formula; symmetry; system; functional; remark; d(Al–Al) (most elongated Al–Al bond, tensile strain ε = 55%) [Å]; d(Al–Al) (most elongated Al–Al bond, tensile strain ε = 57.5%) [Å]; d(Al–Al) (most elongated Al–Al bond, tensile strain ε = 60%) [Å]; d(Al–Al) (most elongated Al–Al bond, tensile strain ε = 62.5%) [Å]; d(Al–Al) (most elongated Al–Al bond, tensile strain ε = 65%) [Å]
Al2Pt; Fm-3m; fluorite phase, relaxed tensile test along [100], constant confining pressure of 8 GPa, σ and ε referenced to the hydrostatically compressed crystal; DFT (r2SCAN); past the first instability in r2SCAN; 4.496; 4.568; 4.641; 4.713; 4.786